According to DFT-PBEsol, the (211) surface of Li₄Ta₃Mo₄Re₃N₁₆ [#38] (remark: may be polar) has a surface energy of 2.2 J/m².

At the DFT-r2SCAN level, the (211) surface of Ti₂MoSi [#216] shows a surface energy of 2.0 J/m².